Simulation summary

D019 Fe3Ga in P6_3/mmc, spins 120° order
functional: PBEsol
density of states within about 0.2 eV of the Fermi level: 1.468 states/eV per atom
largest spin moment on one atom: 1.766 μB
energy relative to the parallel start: 217.5 meV per Fe atom
experimental value: Fe3Ga (Fm-3m): ordered moment = 1.5 μB (for Fe, 298 K, site A)

tungsten silicide (WSi) in P2_13, +4.5% uniaxial strain along [111], other dimensions held
functional: rMGGAC
density of states within about 0.2 eV of the Fermi level: 0.562 states/eV per atom

Fe5PtPd3Ni intermetallic in P4mm, -1.5% biaxial strain in the (100) plane
functional: SOGGA
density of states within about 0.2 eV of the Fermi level: 0.705 states/eV per atom
spin polarisation near the Fermi level: -55.26 %
largest spin moment on one atom: 2.856 μB

lead cadmium telluride (PbCdTe2) in Amm2
functional: vdW-DF2
density of states within about 0.2 eV of the Fermi level: 0.199 states/eV per atom

tantalum tin sulfide (TaSn2S6) in C2/m
functional: rVV10
density of states within about 0.2 eV of the Fermi level: 0.241 states/eV per atom
shear modulus (Hill average): 21.39 GPa
Young's modulus (Hill average): 53.71 GPa
Poisson's ratio (Hill average): 0.255

Sn6NO in R-3, on the lattice of V6NO
functional: vdW-DF-cx
density of states within about 0.2 eV of the Fermi level: 0.451 states/eV per atom

Rh4Ru intermetallic in R-3m
functional: PBEsol
density of states within about 0.2 eV of the Fermi level: 1.165 states/eV per atom

Ti4RuAlC2 in P-6m2, on the lattice of Zr4RuAlC2
functional: PBEsol
density of states within about 0.2 eV of the Fermi level: 0.678 states/eV per atom

Mo3Ta5 intermetallic in P4/mmm
functional: LDA (VWN)
density of states within about 0.2 eV of the Fermi level: 0.846 states/eV per atom

manganese nitride (Mn3N) in P6_322, +1.6% biaxial strain in the (10-10) plane
functional: r2SCAN
density of states within about 0.2 eV of the Fermi level: 0.435 states/eV per atom
largest spin moment on one atom: 3.228 μB
energy relative to the unstrained cell: 4.717 meV/atom
mean in-plane stress, positive in tension: 4.327 GPa

GeSbTe3 in R3m, +1.5% biaxial strain in the (0001) plane
functional: r²SCAN+rVV10
density of states within about 0.2 eV of the Fermi level: 0.547 states/eV per atom
mean in-plane stress, positive in tension: 1.145 GPa

titanium molybdenum nitride (TiMoN) in I4_1md, -1% uniaxial strain along [110]
functional: PBEsol
density of states within about 0.2 eV of the Fermi level: 0.847 states/eV per atom
energy relative to the unstrained cell: 1.041 meV/atom
uniaxial stress, positive in tension: -2.579 GPa